First-principles data

DD-r²SCAN gives Mo(Ga) in monoclinic gallium oxide (Ga site with 6 O ligands, mean bond length 2.00 Å, net spin moment 1 μB when the charge is +2 and 2 μB when it is +1) (remark: the carrier changes its orbital on the way; from an extrapolated curve; such barriers missed their lab check, and real ones can be far lower) a classical capture barrier from the configuration-coordinate curves (electron capture at charge +2) of 0.89 eV.